Calculated properties

[DD-PBE0 on HSE06 geometries] HfO2 (space group Pca21), F on O's site next to Ti on Hf's site, charge +2, spin 1/2, on the O site with 3 Hf at a mean 2.10 Å, about C1 symmetry, nucleus: Hf with 7 O at 2.02 to 2.33 Å, 2.33 Å from the atom with the most spin (remark: hardly checked against measurements for such a metal; the electron may be partly the host's own; the isotropic part lacks core polarization): isotropic ¹⁷⁷Hf hyperfine coupling a = -6.79 MHz, axial ¹⁷⁷Hf hyperfine coupling b (A∥ = a + 2b) = 0.37 MHz